Simulation summary

NO adlayer on the Mo(111) surface, in-plane cell area 1.2 nm² | rev-vdW-DF2 (remark: the surface itself rearranges; at best metastable in rev-vdW-DF2; a forced packing, past saturation) | work function (17.5 per nm²) 6.06 eV | mean Bader charge per adsorbate (17.5 per nm²) -0.72 e
Ru (No. 194), isolated 1.71 nm thick (0001) slab, 8 atomic planes, ordered array of 7.9 F adatoms per nm² on the upper surface | DFT (r2SCAN) (remark: this method missed its lab check on elements' work functions) | work function (mean of the top and bottom faces) 5.70 eV